Computed values

We ran DFT-r2SCAN on Ca6MgZn2 (Immm, #71) and found that its electronic DOS at the Fermi energy is 0.97 per eV per atom.

We ran r2SCAN+rVV10 on Tl4MgU3Te8 (R-3m, #166) and found that its electronic DOS at the Fermi energy is 0.20 per eV per atom.

When Fe5GaP (P4/mmm, #123) is calculated with DFT-r2SCAN, the electronic DOS at the Fermi energy is 0.52 per eV per atom.

We ran DFT-r2SCAN on Ta2NbCo9 (R-3m, #166) and found that its electronic DOS at the Fermi energy is 0.74 per eV per atom.

When NdTl (Pm-3m, #221) is calculated with DFT-r2SCAN, the electronic DOS at the Fermi energy is 0.61 per eV per atom.

We ran DFT-r2SCAN on CaMn3Al9 (C2/m, #12) and found that its electronic DOS at the Fermi energy is 0.39 per eV per atom.

We ran r2SCAN+U on Ca3GdTi4O12 (Pm) and found that its electronic DOS at the Fermi energy is 0.16 per eV per atom.

When NiRhGa2 (P4/mmm, #123) is calculated with DFT-r2SCAN, the electronic DOS at the Fermi energy is 0.48 per eV per atom.

When Y12Co6Pt (Im-3) is calculated with DFT-r2SCAN, the electronic DOS at the Fermi energy is 0.83 per eV per atom.

When MnCu3Au4 (Pmma, #51) is calculated with DFT-r2SCAN, the electronic DOS at the Fermi energy is 0.28 per eV per atom.

We ran DFT-r2SCAN on TbFe6Ge6 (Cmcm, #63) and found that its electronic DOS at the Fermi energy is 0.35 per eV per atom.

When ScHf2Zn9 (R-3m, #166) is calculated with DFT-r2SCAN, the electronic DOS at the Fermi energy is 0.47 per eV per atom.

When Hf3TaAl2C2 (P3m1, #156) is calculated with DFT-r2SCAN, the electronic DOS at the Fermi energy is 0.31 per eV per atom.

We ran DFT-r2SCAN on LaY2Ni (P4/mmm, #123) and found that its electronic DOS at the Fermi energy is 1.11 per eV per atom.

We ran DFT-r2SCAN on Sc5Mg4Pt4 (I4/m, #87) and found that its electronic DOS at the Fermi energy is 0.74 per eV per atom.

We ran DFT-r2SCAN on V3CoN (Cmcm, #63) and found that its electronic DOS at the Fermi energy is 0.62 per eV per atom.

When Pd5Cu4Au (P4/mmm, #123) is calculated with DFT-r2SCAN, the electronic DOS at the Fermi energy is 0.59 per eV per atom.

We ran DFT-r2SCAN on Y5Pd2Te (I4/mcm, #140) and found that its electronic DOS at the Fermi energy is 0.78 per eV per atom.

We ran DFT-r2SCAN on L21 Co2CrGe and found that its electronic DOS at the Fermi energy is 0.49 per eV per atom.

We ran DFT-r2SCAN on NbVGaC (P63mc, #186) and found that its electronic DOS at the Fermi energy is 0.55 per eV per atom.

When ScZrPdZn (P4mm) is calculated with DFT-r2SCAN, the electronic DOS at the Fermi energy is 0.61 per eV per atom.

When Y12Ni6Sb (Im-3) is calculated with DFT-r2SCAN, the electronic DOS at the Fermi energy is 0.90 per eV per atom.

We ran DFT-r2SCAN on YScIr2 (Fm-3m, #225) and found that its electronic DOS at the Fermi energy is 0.32 per eV per atom.

We ran DFT-r2SCAN on YTiCo2 (P4/mmm) and found that its electronic DOS at the Fermi energy is 0.46 per eV per atom.